Computed values

Formula, Space group, Case, Method, Remark, Highest-frequency Γ mode without LO–TO splitting [1/cm]
Co₆HgSn, "R3̄m, no. 166", -, SevenNet-l3i5 (machine-learned potential), without LO-TO splitting, 244
ZnSiTe₃, -, ultrathin sheet, MACE-MPA-0 (machine-learned potential), without LO-TO splitting, 260
CdNiCl₄, "C2/m, no. 12", under uniaxial strain of +2.4% in the [010] direction, rVV10, without LO-TO splitting, 240
Al₈Se₇S, "P3m1, no. 156", -, PET-MAD-S 1.6+D3(BJ) (machine-learned potential), without LO-TO splitting, 456
TiHfCN, "P4/mmm, no. 123", under uniaxial strain of -0.8% in the [001] direction, r2SCAN, without LO-TO splitting, 616
GaAlPAs, "P3m1, no. 156", -, PBEsol, without LO-TO splitting, 427
scandium oxysulphide, "P6₃/mmc, no. 194", "uniaxial [11̄00] strain of +1.5%, laterally clamped", PBEsol, without LO-TO splitting, 605
InGa3SeS3, P3m1, -2% uniaxial strain along [0001], PBE+D3(BJ), without LO-TO splitting, 336
rutile-type calcium dibromide, "P4₂/mnm, no. 136", under uniaxial strain of +1% in the [110] direction, PBEsol, without LO-TO splitting, 210
ThRu₂Ge₂, "I4/mmm, no. 139", "uniaxial [110] strain of +1.6%, laterally clamped", r2SCAN, without LO-TO splitting, 278
rock-salt HfN, Fm-3m, -, optB86b-vdW, without LO-TO splitting, 503
BaScGeH, "P6̄m2, no. 187", -, PBEsol, without LO-TO splitting, 738